tetragonal CaIn6Sn (space group P4/mmm), neutral indium vacancy (V_In) (site 1 of 2), 32-atom cell, chemical potentials of the pure elements by DFT (r2SCAN) (remark: doubtful) => formation energy 0.50 eV
tetragonal BaZnAlSi2 (space group I-4m2), neutral barium vacancy (V_Ba), 25-atom cell, chemical potentials of the pure elements by DFT-PBEsol => formation energy 2.48 eV
tetragonal EuFe4Al8 (space group I4/mmm), neutral aluminum vacancy (V_Al) (10-fold site), 26-atom cell, chemical potentials of the pure elements by DFT (r2SCAN) => formation energy 2.45 eV
InGaPAs (space group Pm), neutral Ga vacancy (site 2 of 3), 24-atom cell, from the pure elements by SCAN (remark: doubtful: it includes the strain energy of another functional's geometry) => formation energy 3.34 eV